Al(EtCp)I adsorbed on Al/Co-terminated CoAl(110); rev-vdW-DF2; minimum adsorbate–surface Al–Co distance 2.42 angstrom; shortest bond from adsorbate Al to surface Al 2.53 angstrom; minimum adsorbate–surface C–Co distance 2.08 angstrom; minimum adsorbate–surface C–Al distance 2.29 angstrom; maximum C-C bond length within the adsorbate 1.54 angstrom; d(Al–C) in the adsorbate 2.20 angstrom
AlH(acac) on Co(0001), acac: acetylacetonate; rev-vdW-DF2; minimum adsorbate–surface Al–Co distance 2.32 angstrom; minimum adsorbate–surface H–Co distance 1.59 angstrom; maximum C-C bond length within the adsorbate 1.49 angstrom; d(Al–O) in the adsorbate 1.83 angstrom; d(C–O) in the adsorbate 1.30 angstrom; d(Al–H) in the adsorbate 1.83 angstrom
AlMe2Cl adsorbed on bare CoSi2(111), ending in a Si-Co-Si trilayer, adsorbed as the whole molecule, 0.91 per square nanometre; r2SCAN+rVV10 (remark: at best metastable, as a reacted form is lower in r2SCAN+rVV10); shortest Al-Co bond length between adsorbate and surface 2.56 angstrom; shortest Cl-Si bond length between adsorbate and surface 2.21 angstrom; largest adsorption-induced change in Al-Cl bond length 0.324 angstrom; largest adsorption-induced change in Al-C bond length 0.041 angstrom